{"formula": "Na2LiPuBr6", "sg": "R3", "xc": "r2SCAN+rVV10", "energy separation to the next valence band of the same spin [eV]": 0.20, "energy distance to the opposite-spin VBM [eV]": 1.76}
{"formula": "Sc2Ni3P4", "sg": "P-4m2", "xc": "r2SCAN", "R at λ = 450 nm [%]": 47, "R at λ = 550 nm [%]": 49, "R at λ = 633 nm [%]": 49, "R at λ = 650 nm [%]": 49}
{"formula": "Ca3Pd4Bi2As2", "sg": "P-3m1", "xc": "r2SCAN", "EFG tensor eigenvalue Vzz for Bi [×10²¹ V/m²]": 24.0, "asymmetry parameter η of the Bi EFG tensor": 0.00, "Bi quadrupolar coupling magnitude [MHz]": 245, "highest NQR transition frequency for Bi [MHz]": 40.9, "EFG tensor eigenvalue Vzz for As [×10²¹ V/m²]": 2.15, "asymmetry parameter η of the As EFG tensor": 0.00}
{"formula": "γ-SnF2", "sg": "P41212", "xc": "HSE06", "calculated VBM–CBM gap [eV]": 4.20}
{"formula": "Ba2Sr(PO4)2", "sg": "R-3m", "xc": "r2SCAN", "EFG tensor eigenvalue Vzz for Ba [×10²¹ V/m²]": -5.94, "asymmetry parameter η of the Ba EFG tensor": 0.00, "Ba quadrupolar coupling magnitude [MHz]": 33.9, "highest NQR transition frequency for Ba [MHz]": 17.0, "EFG tensor eigenvalue Vzz for Sr [×10²¹ V/m²]": -8.54, "asymmetry parameter η of the Sr EFG tensor": 0.00}
{"formula": "PdNbI6", "sg": "C2/m", "xc": "r2SCAN+rVV10", "magnetization M [μ_B/atom]": 0.00}
{"formula": "BaAu4Sn", "sg": "C2/m", "xc": "r2SCAN", "CIELAB lightness L*": 82, "a*": 0.00, "CIE 1976 b* coordinate": 8, "CIELAB chroma": 8}
{"formula": "VO(SeO4)", "sg": "C2/c", "xc": "r2SCAN", "formation energy from the elements [eV/atom]": -1.43}